Computed values

1. Cs2Ni6O7 (Pnnm): PBE+U highest spin moment of any atom 1.770 μ_B
2. SrVO2Se (P4/mmm): LDA min. optical phonon freq. at Γ (imag. as negative) -197.3 cm⁻¹
3. cubic PTO (Pm-3m): LDA (remark: doubtful) CBM effective mass 0.62 mₑ
4. rock salt scandium mononitride (Fm-3m): GGA-PBEsol density of states N(E) averaged over approximately EF ± 0.2 eV 0.029 states/eV per atom, isotropic shear modulus μ (Hill approximation) 169.3 GPa, E_Hill 402.7 GPa, elastic modulus C11 437.5 GPa, elastic modulus C12 105.0 GPa, elastic modulus C44 171.4 GPa
5. MgCa2TeO6 (Fm-3m): GGA-PBEsol (remark: doubtful) directional harmonic mean hole mass ⟨1/mh*⟩⁻¹ 1.043 mₑ
6. Ga2NP (P-6m2): PBE+D3(BJ) V/N 19.5 Å^3/atom
7. ordered In0.5Ga0.25Al0.25P (R3m), +2.4% strain along [11-20], no Poisson relaxation: GGA-PBE CBM effective mass 0.09 mₑ
8. Mg6ZnSn (P4/mmm): LDA V/N 20.8 Å^3/atom
9. ordered Mg0.125Hg0.25Zn0.625Te (P3m1): GGA-PBE (remark: doubtful) unit cell dimension c 29.47 Å
10. cubic perovskite cesium lead tribromide, (111) in-plane biaxial strain of +2%: GW (G0W0@PBE) computed lowest direct bandgap 2.789 eV
11. PtNi3GeSi3 (Pm), at 3 GPa: GGA-PBE computed energy band gap 0.00 eV
12. MoReS4, ultrathin sheet, both in-plane lattice constants changed by +0.8%: GGA-PBE work function 4.47 eV